DFT results

bixbyite In₂O₃ in Ia-3, Ti-Ga pair (Ti(In)–Ga(In)), +1 charge state, on the indium site with 6 oxygen neighbors between 2.13 and 2.23 Å by r2SCAN => Bader charge on a single In atom at 4.8 Å from the defect centre 1.93 e
InP, Ga-for-P substitution (Ga(P)), charge +4, atom: In with 3 P at 2.49 to 2.55 Å and 1 Ga at 3.07 Å, 3.0 Å from the defect by r2SCAN => In Bader charge q (ground state) 0.76 e, In Bader charge variation ΔQ with respect to the perfect lattice -0.08 e